r2SCAN, against HSE06's band edges gives a C vacancy defect in Al1 C29 N1 Si29 in P31m, #157 a deepest defect energy level (above the VBM or below the CBM, whichever is closer) of 1.28 eV.

r2SCAN+rVV10, against HSE06's band edges predicts that interstitial H in Ca1 Sc2 Te4 in P2/m, #10 has a deepest defect energy level (above the VBM or below the CBM, whichever is closer) of 0.32 eV, an E_C − E_D of 0.32 eV, an acceptor transition level relative to the valence band maximum of 0.53 eV and a defect formation energy of interstitial hydrogen in the +1 charge state for E_F at the top of the valence band of 1.17 eV.

r2SCAN+rVV10, against HSE06's band edges gives interstitial H in TaI2Cl2 in Immm a deepest defect energy level (above the VBM or below the CBM, whichever is closer) of 0.86 eV and an E_C − E_D of 0.86 eV.

r2SCAN, against HSE06's band edges predicts that interstitial Cu in chalcopyrite BeSiN2 in I-42d, #122 has a deepest defect energy level (above the VBM or below the CBM, whichever is closer) of 1.38 eV.